DFT results

At the r2SCAN+rVV10 level, a freestanding (011)-oriented HfO2 thin film 8 cation layers thick, cut from the ferroelectric orthorhombic Pca2_1 phase (polar axis c, with 3 HCl taken up on each face per 37 Å² cell) (remark: the same calculation in HSE06 missed its lab check; it may have no barrier to the lower form; sensitive to the arrangement of H; only metastable; the k-mesh can miss a band edge) shows an IE from the bulk valence band edge (P⁺ face) of 7.90 eV and an ionization energy from the bulk VBM at the negative polar surface of 8.48 eV.
According to HSE06 on r2SCAN+rVV10 geometries, a freestanding (001)-oriented ZrO2 thin film 6 cation layers thick, cut from the ferroelectric orthorhombic Pca2_1 phase (polar axis c, with 1 × (O²⁻ added on the positive face and O²⁻ taken off on the negative face) per 27 Å² cell, faces named by its polarization as cut) (remark: not checked against measurements; the film left that phase as it relaxed, and what it became depends on the search; the k-mesh can miss a band edge) has an ionization potential (IP) on the positive-polarization side of 7.77 eV, a VBM depth below the vacuum level of the negative polar face of 8.04 eV, an electron affinity E_vac − E_C on the side with positive bound polarization charge of 2.72 eV, an electron affinity of the negative polar surface of 2.99 eV and a theoretical electronic band gap (counting any surface states) of 5.05 eV.
According to one-shot HSE06 on r2SCAN+rVV10 orbitals and geometries, a freestanding rutile-type GeO2 (P42/mnm) nanosheet with (110) faces and a thickness of 4 cation layers (2×1 cell, with 2 × (O replaced by NH) on each face per 36 Å² cell) (remark: this method missed its lab check; sensitive to the arrangement of H; the k-mesh can miss a band edge) has a bulk-referenced ionization potential (average of the two surfaces) of 7.31 eV.
At the r2SCAN+rVV10 level, a freestanding (011)-oriented Hf0.5Zr0.5O2 thin film 8 cation layers thick, cut from the ferroelectric orthorhombic Pca2_1 phase (polar axis c, Hf and Zr in alternate planes, with 1 × (O²⁻ added on the positive face and O²⁻ taken off on the negative face) per 37 Å² cell) (remark: the same calculation in HSE06 missed its lab check; it may have no barrier to the lower form; only metastable; the k-mesh can miss a band edge) shows an IE from the bulk valence band edge (P⁺ face) of 7.23 eV and an ionization energy from the bulk VBM at the negative polar surface of 5.77 eV.